Sr3In2Ge2 (space group Immm) by r²SCAN -> quadrupole coupling size (Ge) 24.1 MHz, highest NQR line (Ge) 4.02 MHz
K2RuONI5 (space group Pnma) by r2SCAN+rVV10 -> quadrupole coupling size (Ru) 42.6 MHz, highest NQR line (Ru) 12.8 MHz, field gradient Vzz (O) 8.43 ×10²¹ V/m², field gradient's asymmetry (O) 0.08, quadrupole coupling size (O) 5.22 MHz, highest NQR line (O) 1.56 MHz
MgZnMn2O6 (space group R3) by r2SCAN+U -> quadrupole coupling size (Zn) 9.62 MHz, highest NQR line (Zn) 2.89 MHz
Y6GeAs2S3 (space group C2/m) by r²SCAN -> quadrupole coupling size (As) 13.6 MHz, highest NQR line (As) 6.82 MHz